Computed values

MgCp2 adsorbed on bare Si0.5Ge0.5(100), with buckled dimers (p(2×2)), adsorbed as the whole molecule, 0.82 per square nanometre
functional: r2SCAN+rVV10
remark: partly dissociated, with a bond stretched by over 18%; one random arrangement of the alloy
shortest Mg-Ge bond length between adsorbate and surface: 2.69 Å
shortest C-Si bond length between adsorbate and surface: 2.05 Å
largest Δr(Mg–C) upon adsorption: 1.031 Å
largest change in C-C bond length on adsorption: -0.053 Å
largest Δr(C–H) upon adsorption: 0.014 Å